Simulation summary

Within Boltzmann transport at a constant relaxation time (r2SCAN's bands fitted to HSE06's, with spin-orbit coupling), TiSr<sub>2</sub>GeO<sub>6</sub> (Fm-3m) (temperature: 600, bands: hse06, doping: 21) is found to have a Seebeck coefficient with 10²¹ holes per cm³ at 600 K from the bands alone of 205 μV/K, a conductivity mass with 10²¹ holes per cm³ at 600 K of 1.75 mₑ, a complexity factor with 10²¹ holes per cm³ at 600 K of 4.8, a peak power factor with holes at 600 K for 10 fs of 67.7 μW/(cm K²), a peak power factor with holes at 600 K for 10 fs along the best axis of 67.7 μW/(cm K²) and a ratio of the best axis's peak power factor with holes at 600 K to the worst axis's at that doping of 1.0.